A technetium dopant on an aluminum site (Tc_Al) in α-aluminum(III) oxide (charge +1, spin 3/2, about C3 symmetry, nucleus: O with 3 Al at 1.86 to 2.01 Å and 1 Tc at 1.96 Å, 1.96 Å from the atom with the most spin, mean of 3 alike) was studied in DD-PBE0 on HSE06 geometries, where its ¹⁷O Fermi contact term equals -1.92 MHz, its ¹⁷O dipolar hyperfine coupling T (A∥ = a_iso + 2T) equals 3.17 MHz and its N↑ − N↓ in the atom's Voronoi cell equals 0.108 electrons.
the wet-etch reaction in which liquid water breaks the Si-Si bond of silicon modeled as a SiH(SiH3)2-SiH3 cluster (adduct-free direct route in pure H₂O, 2 explicit waters in addition to the reactants) was studied in ωB97M-V/SMD//B3LYP-D4 (remark: this method missed its lab check), where its Gibbs free energy of the reactant complex relative to the separated reactants at 25 °C equals 23.9 kJ/mol, its TS Gibbs energy relative to the separated reactants at 25 °C (Si-O formation, Si-Si rupture, H transfer) equals 151.9 kJ/mol and its product-complex free energy at 25 °C, referenced to the free reactants equals -31.7 kJ/mol.
An I atom (bonded to 3 Cu of the surface; one of 3 alike) of reacted InI3 (split into In (on Cu) and 3 × I (on Cu)) on bare (111)-oriented copper surface (surface concentration Γ = 1.14 nm⁻²) was studied in r2SCAN on r2SCAN+rVV10 geometries (remark: other products may be lower), where its Bader atomic charge q(I) in the electronic ground state equals -0.35 e, its final-state Bader charge of I, including the core-hole charge equals 0.03 e, its ΔN_Bader of the adsorbate (core-hole state minus ground state, overestimates charge transfer) equals 0.74 and its difference between the highest and lowest initial-state I 3d5/2 shifts of like atoms equals 0.05 eV.
Within optB88-vdW//rev-vdW-DF2, dissociation of adsorbed cyclo[C(CH)CHCHCHCH] into cyclo[C(C)CHCHCHCH]* and H* on Rh(100) (remark: not checked against measurements) is found to have a reaction energy E_rxn, non-interacting separate adsorbates of 0.02 eV.
Dissolved Pt in Mo3Si (Pm-3n) (rich limits set by the pure elements or spontaneous vacancies, ignoring other compounds) was studied in PBEsol on r2SCAN geometries (remark: not checked against measurements; a lower, disordered structure isn't counted; this route is in doubt), where its activation energy for interstitial diffusion at equilibrium under Mo-rich conditions, referenced to the most stable site equals 7.72 eV and its activation energy for interstitial diffusion at equilibrium under Si-rich conditions, referenced to the most stable site equals 6.42 eV.
the dissociation of adsorbed CH3OH into adsorbed CH2OH and H on CH3-precovered Ru(0001) (5.9 CH3 per nm²) (1.02 nm² surface supercell) was studied in harmonic transition-state theory on RPBE//rev-vdW-DF2 (remark: the reactant is unbound in this method, so this means little), where its base-10 logarithm of the forward reaction rate constant in s⁻¹ at 200 °C equals 3.7, its base-10 logarithm of the forward reaction rate constant in s⁻¹ at 300 °C equals 5.1 and its base-10 logarithm of the forward reaction rate constant in s⁻¹ at 400 °C equals 6.2.
An O atom (bonded to 2 In and 2 Ga; 3.69 Å from the defect) at an O vacancy holding one H (charge -1; as H on metal; the missing O was bonded to 2 In and 2 Ga; nearest metals Ga at 1.9 Å, In at 2.1 Å, In at 2.2 Å, Ga at 2.3 Å and Ga at 3.6 Å) in amorphous In-Ga oxide (In:Ga = 1:1) was studied in HSE06 on r2SCAN geometries (remark: such values missed their lab check; a learned potential made the glass; metals trap two of the electrons, and in HSE06 such forms are almost never as stable as charge +1), where its ¹⁷O quadrupolar coupling constant C_Q equals -2.47 MHz.
Within LAK on r2SCAN geometries, a Ga atom (neighbours O at 1.83, 1.83 and 1.91 Å; nearest metal In at 2.97 Å; 1.81 Å from the defect) with the most spin in its sphere at an O vacancy with one H 3.2 Å away (charge 0; as H on metal; the missing O was bonded to 2 Ga and 1 Zn; the metals nearest to the vacant site are Ga at 1.8 Å, In at 1.9 Å, Zn at 1.9 Å, Ga at 3.2 Å and Ga at 3.3 Å) in amorphous 2:1:1 indium-gallium-zinc oxide (remark: not checked against measurements; a learned potential made the glass; the isotropic part lacks core polarization; this form is never the stable one in HSE06) is found to have an isotropic average Tr(A)/3 of the ⁶⁹Ga hyperfine tensor of 1734 MHz, a principal ⁶⁹Ga hyperfine coupling constant of smallest magnitude of 1663 MHz, a principal ⁶⁹Ga hyperfine coupling constant of intermediate magnitude of 1664 MHz and a largest-magnitude principal value of the ⁶⁹Ga hyperfine tensor of 1875 MHz.
Within PBEsol, the band of the Si-H stretch of SiH bonded to three Si (one mode per cell) at the reacting site after the step H2O(g) → OH* + H* (at the two atoms of one dimer (bare Si and bare Ge)) on H/Si(001)-(2×1) (fully covered apart from the reacting sites) (2.4 nm² supercell) (remark: not checked against measurements; the product may have lower forms; rough, from few k-points) is found to have an I_IR per cell (in-plane, x + y) of 34 km/mol.
Within HSE06, a hafnium dopant on an aluminum site (Hf_Al) in aluminium nitride (AlN) (charge 0, spin 1/2, about Cs symmetry, nucleus: N with 3 Al at 1.87 to 1.90 Å and 1 Hf at 2.12 Å, 2.12 Å from the atom with the most spin) is found to have a ¹⁴N principal hyperfine coupling constant (smallest in magnitude) of 13.3 MHz, a ¹⁴N principal hyperfine coupling constant (middle by magnitude) of 13.4 MHz, an A(¹⁴N) principal value (largest in magnitude) of 17.4 MHz and a core polarisation term of the ¹⁴N isotropic HFCC of -0.86 MHz.
Within PBEsol ΔSCF on r2SCAN geometries, the complex formed by a nitrogen dopant on an oxygen site and a tantalum dopant on a hafnium site (N_O–Ta_Hf) in hafnium zirconate (HfZrO4) (Pc) (polar orthorhombic phase, Hf and Zr in alternate (001) planes, charge -2, on the O site with 2 Hf at 2.13 to 2.25 Å and 2 Zr at 2.13 to 2.26 Å, atom: N with 1 Ta at 1.98 Å, 2 Zr at 2.15 to 2.21 Å and 1 Hf at 2.21 Å, part of the defect) (remark: such values missed their lab check) is found to have a N 1s core-level binding energy shift relative to substitutional N on the O site in charge state -1 of 0.32 eV.
A Zn atom (with a share of the trapped electrons; neighbours O at 1.90, 1.97 and 2.20 Å; nearest metal Zn at 2.37 Å; 2.38 Å from the defect) at interstitial H (charge -1; as a hydroxyl; nearest metals Zn at 2.4 Å, Zn at 2.4 Å, Ga at 2.5 Å, Zn at 2.9 Å and Zn at 3.1 Å) in amorphous gallium zinc oxide with an atomic Ga:Zn ratio of 1:2 was studied in HSE06 ΔSCF on r2SCAN geometries (remark: not checked against measurements; a learned potential made the glass; metals trap two of the electrons, and in HSE06 such forms are almost never as stable as charge +1; includes a lasting rearrangement of the glass; without the cell's charged background, about 0.2 eV higher per unit of positive charge), where its ΔE_B(Zn 2p) with respect to the pristine-film Zn average equals -0.20 eV.
hydroxylated bixbyite Y2O3(111), with 3.1 bridging OH per nm², after replacing 3.1 OH per nm² by Br (1.94 nm² cell) was studied in HSE06//r2SCAN+rVV10, where its highest occupied energy level in the top half of the slab with respect to vacuum equals -7.70 eV and its vacuum-referenced CBM projected on the upper half of the slab equals -2.14 eV.
Within r2SCAN with a full core hole, an O atom (neighbours Zn at 1.97 Å (which has 4 O), In at 2.06 Å (4 O), Zn at 2.13 Å (4 O), In at 2.28 Å (6 O)) in amorphous In-Zn oxide (In:Zn = 1:2) (defect-free, quenched sample 5, 1 eV broadening, energy scale calibrated to ZnO's measured peak) (remark: not checked against measurements; a learned potential made the glass) is found to have a cross section at the 1st of 3 maxima in the O K-edge NEXAFS spectrum of 0.88 Mb, an O K-edge XANES peak height (absolute cross section, 2nd of 3 peaks) of 0.81 Mb and an oxygen K-edge X-ray absorption cross section at peak 3 of 3 of 0.53 Mb.
Within RPBE on rescaled PBEsol geometries, the step along [010] on the (100) surface of W (Im-3m) (unreconstructed, one layer high, from the vicinal (301) surface with terraces 4.7 Å wide) (remark: such dipoles came out smaller than the few measured ones) is found to have a step-induced dipole moment μ per edge repeat (μ > 0 lowers the work function) of 0.006 D.
Within r²SCAN, the complex formed by a silver dopant on a zinc site and lithium at an interstitial site (Ag_Zn–Li_i) in zinc monoxide (ZnO) (charge 0, Cs symmetry, local vibrational mode: the highest of 6) (remark: its lab check passed, but had no case like this) is found to have a harmonic frequency of 742 1/cm and a vibrational frequency in the harmonic approximation with lithium-6 rather than lithium-7 in the defect centre of 786 1/cm.